{"formula": "trigonal ordered Hg0.5Zn0.5Se0.5Te0.5", "sg": "P3m1, no. 156", "case": "neutral V_Zn defect (next to 3 Se and 1 Te), 32-atom cell", "xc": "LDA", "calculated E_LUMO − E_HOMO [eV]": 0.000}